r2SCAN run on diytterbium trisulfide (space group Pnma) finished: electrons per atom (filled shells, Yb 5d) = 1.9, electrons per atom (filled shells, Yb 4f) = 13.3, band centre from the Fermi level (filled shells, Yb 4f) = -1.52 eV, electrons per atom (filled shells, S 3p) = 4.6, band centre from the Fermi level (filled shells, S 3p) = -2.25 eV